| Compound | Case | Theory | Remark | Free-surface segregation energy from a substitutional site in bulk NiSi2 (negative if bound) (solute on the TiN fracture surface) [eV] |
|---|---|---|---|---|
| Cu-for-Ni substitution at the Si-terminated NiSi₂(111) ∥ Ti-terminated TiN(111) CSL interface | 1 solute per 0.88 nm², 7:12 surface unit cell match, twist angle 10.9°, TiN strain -2.8% and -2.8% | r2SCAN meta-GGA | not checked against measurements; an idealized interface, with no sites tried inside the TiN; the conductor would break within itself first | 0.71 |